First-principles data

We ran PBEsol on orthorhombic ordered Ge₀.₅Sn₀.₅O₂ (Cmmm, #65) and found that its unit-cell parameter a is 6.560 angstrom, its b lattice parameter is 6.456 angstrom, its unit-cell edge length c is 3.054 angstrom, its ρ is 6.557 g cm⁻³, its average nearest-neighbor distance is 1.932 angstrom and its average nearest-neighbor distance around Sn (CN = 6) is 2.045 angstrom. We ran rVV10 on graphite (C) (P6₃/mmc, #194) and found that its unit-cell parameter a is 2.470 angstrom and its unit-cell edge length c is 6.764 angstrom. Experimentally, it has a = 2.46, c = 6.7 Å (hexagonal). We ran PBEsol on substitutional Cd on the In site in hexagonal ScInO₃ (P6₃/mmc, #194) (1 in every 6 substituted) and found that its unit-cell parameter a is 3.431 angstrom, its unit-cell edge length c is 12.51 angstrom, its average bond length at the dopant site (6 nearest neighbors) is 2.303 angstrom and its ΔV/V (per-atom volumes) is 0.658 %. We ran PBEsol on tetragonal AgO and found that its unit-cell parameter a is 6.753 angstrom, its unit-cell edge length c is 9.233 angstrom, its ρ is 7.814 g cm⁻³, its average nearest-neighbor distance is 2.044 angstrom and its shortest interatomic distance is 2.027 angstrom. In experiments on AgO (I41/a), a = 6.833, c = 9.122 Å (tetragonal, neutron powder diffraction). In experiments on AgO (P21/c), the density is 7.483 g/cm³ (298 K). When substitutional Sb on the Ge site in hexagonal ordered Sn₀.₅Ge₀.₅ (P6₃mc, #186) (x_Sb = 25%) is calculated with PBE, the unit-cell parameter a is 4.454 angstrom, the unit-cell edge length c is 7.464 angstrom, the average bond length at the dopant site (4 nearest neighbors) is 2.902 angstrom and the ΔV/V (per-atom volumes) is 7.463 %. We ran PBEsol on trigonal InGa₂P₂As (P3m1, #156) and found that its unit-cell parameter a is 4.000 angstrom and its unit-cell edge length c is 9.825 angstrom. When Al substituting for Ti in Pb3ZrTi2O9 (Cmm2) (1 in 4) is calculated with PBE, the unit-cell parameter a is 5.502 angstrom, the b lattice parameter is 16.51 angstrom, the unit-cell edge length c is 4.672 angstrom, the avg. dopant–NN distance is 1.802 angstrom and the ΔV/V (per-atom volumes) is -1.147 %. We ran PBE on rhombohedral ordered Mg₀.₅Zn₀.₅O (R3̄m, #166) and found that its unit-cell parameter a is 3.037 angstrom and its unit-cell edge length c is 29.73 angstrom. We ran PBE+D3(BJ) on orthorhombic ordered W₀.₅Mo₀.₅Se₂ (Pmmn, #59) and found that its unit-cell parameter a is 3.280 angstrom, its b lattice parameter is 12.76 angstrom, its unit-cell edge length c is 5.683 angstrom, its ρ is 8.321 g cm⁻³, its average nearest-neighbor distance is 2.531 angstrom and its avg. interlayer spacing is 6.377 angstrom. We ran PBEsol on substitutional As on the Te site (site 2 of 3) in monoclinic ordered GeS₀.₂₅Te₀.₇₅ (Pm, #6) (x_As = 16.7%) and found that its unit-cell parameter a is 4.187 angstrom, its b lattice parameter is 4.030 angstrom, its unit-cell edge length c is 11.34 angstrom, its average bond length at the dopant site (6 nearest neighbors) is 2.822 angstrom and its ΔV/V (per-atom volumes) is -4.129 %. When triclinic ordered SnS₁.₅Se₀.₅ (P1, #1) is calculated with r2SCAN, the unit-cell parameter a is 5.936 angstrom, the b lattice parameter is 6.031 angstrom, the unit-cell edge length c is 6.511 angstrom, the ρ is 3.817 g cm⁻³, the average nearest-neighbor distance is 2.434 angstrom and the average nearest-neighbor distance around Sn (CN = 4) is 2.445 angstrom. When substitutional Sb on the W site in hexagonal NbWS₄ (P6̄m2, #187) (1 in every 4 substituted) is calculated with PBE+D3(BJ), the unit-cell parameter a is 3.306 angstrom, the unit-cell edge length c is 11.87 angstrom, the average bond length at the dopant site (6 nearest neighbors) is 2.571 angstrom and the ΔV/V (per-atom volumes) is 4.160 %.